Compound & System & Method & Remark & Result \\
\hline
bare TiN(100) surface & reaction 2 SiC4H11O3* → SiC4H12O3* + C4H9 + SiHO3* at a full inhibitor layer of butyltrihydroxysilane (bound by Si(nBu)(OH)3 → SiC4H11O3* + ½ H2; 5.6 per nm²), 1.78 nm² cell & r²SCAN+rVV10 & other bonds change too & q$_{Bader}$ of the reacting Ti atom at the transition state 1.98 e; q$_{Bader}$ of the reacting Si atom at the transition state 3.19 e; q$_{Bader}$ of the reacting C atom at the transition state -0.15 e \\
amorphous HfO2 with 6.7 OH per nm² & reaction [C6H6N]* + Hf(NO3)4 → NO3* + [C6H6N]Hf(NO3)3 at a full inhibitor layer of aniline (bound by aniline + OH* → C6H6N* + H2O; 4.2 per nm²), 1.19 nm² cell, gas at 10 Pa & transition-state theory on r²SCAN+rVV10 & not checked against measurements; from a constrained structure, not a true saddle; one patch of a glass that a learned potential made; the true top may be higher; with estimated vibrations & log10 of the net rate per site in s⁻¹ at 150 °C, for this reaction in the absence of competing ones -15.9; log10 of the net rate per site in s⁻¹ at 250 °C, for this reaction in the absence of competing ones -13.6; log10 of the net rate per site in s⁻¹ at 350 °C, for this reaction in the absence of competing ones -12.0 \\